Calculated properties

compound	symmetry	system	method	remark	surface energy σ [J m⁻²]
(110) GaZn2Ag8 surface	C2/m	d_slab = 7.8 Å	PET-OMat-S (machine-learned potential)	-	0.87
(111) Sn2Cu surface	Fm-3m	d_slab = 11.1 Å	HSE06	doubtful: it includes the strain energy of another functional's geometry	0.49